Simulation summary

With r²SCAN, we obtain for a neutral missing tellurium atom (VTe) (site 3 of 4) in Sn3Ge3Se2Te4 in P1 (24-atom host supercell) a calculated largest gap near EF of 0.404 eV and a calculated energy separation between the highest filled and lowest empty states of 0.404 eV. Calculations on Mn5Te4 in I4/m with OFR2 (remark: doubtful: it includes the strain energy of another functional's geometry) yield an E_form of -0.09 eV per atom. With HSE06, we obtain for Pb2Pd3Se2 in R-3m a density of states within about 0.4 eV of the Fermi energy of 0.274 states/eV per atom. Calculations on In3MgLa3Sr in R3m with r²SCAN yield a density of 5.690 g/cc, a mean NN distance of 3.365 Å, a lattice constant a of 5.642 Å, a c of 27.73 Å, a mean nearest-neighbour (NN) distance of lanthanum for a coordination number of 8 of 3.442 Å and a mean nearest-neighbour (NN) distance of strontium for a coordination number of 8 of 3.539 Å. With r²SCAN, we obtain for a neutral In vacancy (4-fold site) in In3Au3PdSn2 in P3m1 (36-atom cell) (remark: doubtful: a reported test of magnetic order or of stability may not show what is said of it) a displacement d_max of the most displaced host atom of 1.126 Å. Calculations on substitutional silver on the rhodium site (AgRh) in AuPt9Rh2 in P4/mmm (on 1 of 4 sublattice sites) with r²SCAN yield a substitutional energy of 0.06 eV. With vdW-DF, we obtain for substitutional niobium on the selenium site (NbSe) in 2H β-gallium monoselenide (on 1 of 16 sublattice sites) a total spin moment ms of the cell of 1 μ_B and a largest atomic spin magnetic moment of 0.904 μ_B. With PBEsol, we obtain for Rh4WMo in P-1 a volume of 14.0 Å³/atom. Calculations on a (110)-oriented ZnAuGe surface in F-43m (8.6 Å thick film) with r²SCAN (remark: doubtful) yield a density of states within about 0.2 eV of the Fermi energy of 0.400 states/eV per atom. Calculations on Ag4Zn3 in I4/mmm with optB88-vdW (remark: doubtful) yield a density of states within about 0.4 eV of the Fermi energy of 0.282 states/eV per atom. Calculations on Al5Co2Ta in P2/m with HISS yield a density of states within about 0.4 eV of the Fermi energy of 0.298 states/eV per atom. Calculations on substitutional copper on the silicon site (CuSi) in HfCo2Si2 in I4/mmm (on 1 of 10 sublattice sites) with OFR2 (remark: doubtful: it includes the strain energy of another functional's geometry) yield a substitutional energy of 2.10 eV.